Simulation summary

gaseous TiCp(OH)3, name: (cyclopentadienyl)trihydroxotitanium / ωB97M-V//ωB97X-D3(BJ) (remark: not checked against measurements) / first vertical ionization energy: 9.14 eV / ionization energy (adiabatic): 8.28 eV / adiabatic electron affinity EA_ad: 0.72 eV / vertical photodetachment energy of the anion: 1.34 eV
gaseous RuH(PF3)⁻, anion of: hydrido(trifluorophosphine)ruthenium / ωB97M-V//ωB97X-D3(BJ) / multiplicity of the electronic ground state: 3
BN [F-43m], Y on B's site, neutral, 1e20 defects/cm³ / r2SCAN + T-matrix and Boltzmann transport (remark: this method missed its lab check) / mean phonon-defect scattering rate τ⁻¹ at 3 THz from the force-constant perturbation V_K alone: 1.8 ns⁻¹ / mean phonon-defect scattering rate τ⁻¹ at 4 THz from the force-constant perturbation V_K alone: 7.0 ns⁻¹ / mean phonon-defect scattering rate τ⁻¹ at 6 THz from the force-constant perturbation V_K alone: 73 ns⁻¹ / mean phonon-defect scattering rate τ⁻¹ at 8 THz from the force-constant perturbation V_K alone: 500 ns⁻¹ / mean phonon-defect scattering rate τ⁻¹ at 12 THz from the force-constant perturbation V_K alone: 210 ns⁻¹ / mean phonon-defect scattering rate τ⁻¹ at 16 THz from the force-constant perturbation V_K alone: 150 ns⁻¹
adsorbate-free RuAl(110), etch step HF(g) → F (on 1 Al) + H (on 1 Al and 2 Ru) (HF breaking its H-F bond), 1.00 nm^2 surface supercell / r2SCAN+rVV10 (remark: not checked against measurements; r2SCAN+rVV10's magnetism here may be an artefact) / binding energy of the reactant on the surface before reaction (negative if bound): -0.34 eV / reaction energy referenced to the separated reactants: -1.81 eV
gas-phase reaction [IrCl(cod)]2 → 2 IrCl(cod), cod: 1,5-cyclooctadiene / a collision-limit estimate on ωB97M(2)//PBE0-D3(BJ) (remark: not checked against measurements) / log10 of the upper-bound first-order rate constant (s⁻¹) in the high-pressure limit at 200 °C: -8.5 / log10 of the upper-bound first-order rate constant (s⁻¹) in the high-pressure limit at 300 °C: -3.3 / log10 of the upper-bound first-order rate constant (s⁻¹) in the high-pressure limit at 400 °C: 0.3
HfHN on Hf/N-terminated HfN(100) / rev-vdW-DF2 (remark: the program warned about an electronic state) / net Bader charge of the adsorbate: -0.87 e / work function change upon adsorption at one adsorbate per 1.03 nm²: 0.67 eV / largest harmonic frequency of the adsorbed species: 1319 cm⁻¹
tetragonal (P42/nmc) ZrO2 with Nd on 12.5% of the cation sites and compensating vacancies on 3.12% of the O sites, stress-free, one quasi-random Zr28Nd4O62 cell / LDA (remark: the same calculation in r2SCAN+rVV10 missed its lab check) / mean strain-clamped static permittivity, electronic plus ionic: 31.7 / minimum principal static dielectric constant (clamped, constant strain): 26.0 / intermediate principal value of the clamped static dielectric tensor: 31.4 / highest principal static relative permittivity at constant strain: 37.8
free pair of neutral sodium and hafnium atoms, lowest electronic state found, relative to the separated-atom limit / scalar-relativistic MP2 (remark: not checked against measurements; lacks spin-orbit coupling, which matters here) / pair potential V(r) at r = 1.5 Å: 13.36 eV / pair potential V(r) at r = 1.6 Å: 9.501 eV / pair potential V(r) at r = 1.8 Å: 5.179 eV / pair potential V(r) at r = 2 Å: 3.062 eV / pair potential V(r) at r = 2.2 Å: 1.754 eV / pair potential V(r) at r = 2.8 Å: 0.040 eV
gas-phase dissociative electron attachment e⁻ + BeMe2 → BeMe⁻ + CH3 / r2SCAN-D4//ωB97X-D3(BJ) (remark: not checked against measurements) / minimum energy thermochemically required for the reaction at 0 K: 3.27 eV
dissociative attachment process e + IrOF2 → F + IrOF⁻ in the gas phase / PBE0-D3(BJ)//ωB97X-D3(BJ) (remark: not checked against measurements) / minimum energy thermochemically required for the reaction at 0 K: 0.86 eV
clean p(2×2)-reconstructed Ge(100) surface with asymmetric (buckled) dimers after uptake of 9.4 O atoms/nm², reaction O(g) → O(surface), 1.28 nm^2 surface supercell / r2SCAN+rVV10 (remark: this method missed its lab check on metals; a rebuilt layer, which a real surface needn't reach) / mean energy change of the reaction on going from zero to this coverage: -5.64 eV
clean copper (111) surface, reaction [C6H6N]* + Hf(MeCp)2Me(OMe) → Me* + [C6H6N]Hf(MeCp)2(OMe) (Hf(MeCp)2Me(OMe) = methoxo(methyl)bis(methylcyclopentadienyl)hafnium) at a full inhibitor layer of aniline (bound by aniline → C6H6N* + ½ H2; 5.4 per nm²), less one molecule per cell,, lateral cell area 1.48 nm², under 10 Pa of gas / transition-state theory on optB88-vdW//r2SCAN+rVV10 (remark: not checked against measurements; a surface atom is drawn up, over an unknown barrier; the separated products may be too high; with estimated vibrations) / Arrhenius activation energy for desorption of the gaseous product at 250 °C: 1.17 eV / log10[k_des(product) (s⁻¹)] at 250 °C: 8.4
free pair of neutral lithium and selenium atoms, lowest-energy state found, zero impact parameter, as a function of c.m. collision energy / scalar-relativistic Hartree-Fock (remark: not checked against measurements) / classical turning point at 1 eV: 1.636 Å / classical turning point at 3 eV: 1.494 Å / classical turning point at 10 eV: 1.242 Å / classical turning point at 30 eV: 0.949 Å / classical turning point at 100 eV: 0.671 Å / classical turning point at 300 eV: 0.4694 Å
Si–O bond cleavage by aqueous HF2⁻ in the low-k organosilicate cluster model Si(CH3)3-OH, microsolvated by 3 additional H2O, c(etchant) = 1 mol/L, direct path without an adduct / DLPNO-CCSD(T)/CBS//B3LYP-D4 plus ωB97M-V/SMD solvation (remark: this method missed its lab check; the change with temperature is unreliable) / common logarithm of the transition-state theory (TST) rate per bond per second in 1 molar etchant at 80 °C: -0.7
Br-covered Re(0001) (1.0 Br atoms per nm² on the terrace), etch step *ReBr + *Br → ReBr2(g) (the Re is an adatom, and takes Br from the terrace), 1.05 nm^2 surface supercell / r2SCAN+rVV10 (remark: not checked against measurements; the open-shell product is less sure) / energy change of reaction through to fully separated products: 6.33 eV / E_des(product): 6.07 eV
dissociation step *CHCHO → *HCO + *CH on the (211) facet of Ir / optB88-vdW//rev-vdW-DF2 (remark: the same calculation in rev-vdW-DF2 missed its lab check) / forward barrier E_a,fwd, referenced to the adsorbed reactant: 1.07 eV
an adlayer of NH on Al/Ni-terminated NiAl(110), 0.94 nm² cell / RPBE//rev-vdW-DF2 (remark: not checked against measurements; the surface itself rearranges) / average formation energy per adsorbate at a coverage of 10.7 nm⁻², relative to gas-phase NH3 and H2: 0.28 eV / average formation energy per adsorbate at a coverage of 12.8 nm⁻², relative to gas-phase NH3 and H2: 0.48 eV
Mo(110), with half a layer of O in threefold hollows (2×1), C atom (bonded to H and 2 C; C-C 1.37 to 1.44 Å; one of 2 alike) of intact adsorbed MgCp2, coverage 0.89 per nm² / RPBE ΔSCF on r2SCAN+rVV10 geometries (remark: its lab check passed, but had no case like this; partly dissociated, with a bond stretched by over 18%) / C 1s BE (vs. E_F, one-point calibration to experiment): 283.99 eV
amorphous In-Ga-Zn-O (In:Ga:Zn = 2:1:1), O atom (neighbours In at 2.09 Å (which has 5 O), In at 2.16 Å (6 O), Zn at 2.33 Å (5 O), In at 2.38 Å (6 O); 2.59 Å from the defect) at interstitial H (charge -1; as H on metal; nearest metals Ga at 1.6 Å, Zn at 2.4 Å, In at 2.7 Å, In at 3.3 Å and In at 3.3 Å) / LAK ΔSCF on r2SCAN geometries (remark: not checked against measurements; a learned potential made the glass; usually not the lowest form at this charge; without the cell's charged background, about 0.2 eV higher per unit of positive charge) / XPS chemical shift ΔE_b of the O 1s level relative to its mean in the defect-free film: -0.98 eV
sapphire (Al2O3), F(O) defect, charge state +1, free-carrier scattering neglected, directionally averaged / r2SCAN + T-matrix and Boltzmann transport (remark: this method missed its lab check on dopants that give free carriers; the defect's scattering is probably a little low) / defect concentration at which κ_latt(300 K) is 10% below its defect-free value: 1.6e+20 cm^-3
(2×1)-reconstructed Si(100) surface with one Si–OH and one Si–H per dimer, all Si–OH on the same side of the row, C atom (in C9H24HfN3; bonded to 2 H, N and C; one of 3 alike) of the adsorbed product of the step O-H* + Hf(NEtMe)4 → O-Hf(NEtMe)3* + HNEtMe, surface concentration Γ = 0.85 nm⁻² / r2SCAN ΔSCF on r2SCAN+rVV10 geometries (remark: its lab check passed, but had no case like this; the product may have lower forms) / BE(C 1s) relative to E_vac of the surface prior to adsorption (single-line experimental calibration): 290.05 eV
4H-SiC [P63mc], Cu on Si's site, on the hexagonal site of Si, net spin 3 μB at charge 0 and 2 μB at charge -1 / HSE06 / transition level ε(0/1-) measured from the VBM: 1.24 eV / transition level ε(0/1-) measured down from the CBM: 1.90 eV
an isolated pair of neutral Rh and Te atoms, lowest electronic state found, relative to the separate atoms / scalar-relativistic PBE0 (remark: not checked against measurements) / pair potential V(r) at r = 0.8 Å: 649.1 eV / pair potential V(r) at r = 0.9 Å: 407.9 eV / pair potential V(r) at r = 1 Å: 262.7 eV / pair potential V(r) at r = 1.1 Å: 170.7 eV / pair potential V(r) at r = 1.2 Å: 109.6 eV / pair potential V(r) at r = 1.3 Å: 69.51 eV
adsorbate-free Rh(111), surface Rh atom (bonded to H and 9 Rh; level with the adsorbate-free surface's top heavy atom; one of 6 alike) beside reacted GeH4 (split into GeH (on Rh) and 3 × H (on Rh)), surface concentration Γ = 1.01 nm⁻² / r2SCAN+rVV10 (remark: other products may be lower) / d(Rh–H): 1.88 Å / d_min(Rh–Rh): 2.61 Å / upper end of the Rh–Rh bond-length range: 2.72 Å
reaction Mo(Cp)* → Mo* + (Cp)* on Si-terminated hexagonal MoSi2(10-11) / RPBE//rev-vdW-DF2 (remark: this method puts whole depositions too far uphill) / reaction energy at infinite separation of the adsorbed species: 2.24 eV
amorphous In-Ga-Zn-O (In:Ga:Zn = 3:1:2), O atom (bonded to 2 In and 1 Zn; 2.82 Å from the defect) at interstitial H (charge -1; as H on metal; nearest metals In at 1.7 Å, Ga at 2.9 Å, In at 3.0 Å, In at 3.4 Å and In at 3.4 Å) / r²SCAN (remark: such values missed their lab check; a learned potential made the glass; usually not the lowest form at this charge) / ¹⁷O quadrupole coupling constant (C_Q): 3.56 MHz / η (EFG): 0.19
non-crystalline InGaZnO4, O atom (bonded to 1 In, 1 Ga and 2 Zn; to 1 In, 1 Ga and 1 Zn without the defect; 3.53 Å from the defect) at an O vacancy (charge 0; the missing O was bonded to 2 In and 1 Ga; nearest metals In at 1.9 Å, In at 1.9 Å, Ga at 3.0 Å, In at 3.1 Å and Ga at 3.5 Å) / r²SCAN (remark: such values missed their lab check; a learned potential made the glass) / ¹⁷O quadrupole coupling constant (C_Q): 3.56 MHz / η (EFG): 0.23
TiCl4 adsorbed on bare RuO2(110), coverage 0.85 per nm², intact / r2SCAN+rVV10 (remark: the slab's magnetism is unchecked; the slab's magnetism is probably much exaggerated; at best metastable, as a reacted form is lower in r2SCAN+rVV10) / min. d(Cl–Ru), adsorbate Cl to surface Ru: 2.54 Å / largest change in Ti–Cl bond distance upon adsorption: 0.061 Å
non-crystalline Ga2O3, Ga atom (bonded to 5 O; to 6 O without the defect; 2.15 Å from the defect) at an O vacancy (charge +2; the missing O was bonded to 4 Ga; nearest metals Ga at 2.1 Å, Ga at 2.2 Å, Ga at 2.3 Å, Ga at 2.4 Å and Ga at 3.3 Å) / r²SCAN (remark: not checked against measurements; a learned potential made the glass; without the cell's charged background, about 0.2 eV higher per unit of positive charge; with the core hole its sign may differ) / initial-state gallium 1s core-electron binding energy minus its mean value in the film without defects: 0.37 eV / initial-state chemical shift of the Ga 1s XPS binding energy from the same atom's defect-free value: 0.34 eV
amorphous SiO2 with 4.1×10¹⁴ OH/cm², reaction [C2H3O2]* + MoOF4 → F* + [C2H3O2]MoOF3 at a full inhibitor layer of acetic acid (bound by AcOH + OH* → C2H3O2* + H2O; 3.4 per nm²), lateral cell area 1.45 nm², under 10 Pa of gas / transition-state theory on HSE06-D3(BJ)//r2SCAN+rVV10 (remark: not checked against measurements; one patch of a glass that a learned potential made; the slab has a lower form; with estimated vibrations) / Arrhenius activation energy for desorption of the gaseous product at 400 °C: 0.88 eV / log10[k_des(product) (s⁻¹)] at 400 °C: 12.7
amorphous In-Ga-Zn-O (In:Ga:Zn = 1:3:2), O atom (bonded to 1 In, 1 Ga and 1 Zn; to 1 In, 1 Ga and 2 Zn without the defect; 2.39 Å from the defect) at an O vacancy (charge +2; the missing O was bonded to 2 In, 1 Ga and 1 Zn; nearest metals In at 2.1 Å, Ga at 2.2 Å, Zn at 2.5 Å, Zn at 3.6 Å and In at 3.6 Å) / r²SCAN (remark: such values missed their lab check; a learned potential made the glass) / ¹⁷O quadrupole coupling constant (C_Q): 5.14 MHz / η (EFG): 0.58
surface formed by adsorbing HCl on bare AlN(10-10) at an areal density of 1.1 nm⁻², reaction HCl(g) → HCl(surface, split or whole), 0.93 nm^2 surface supercell / HSE06//r2SCAN+rVV10 (remark: not checked against measurements) / mean energy change of the reaction on going from zero to this coverage: -3.27 eV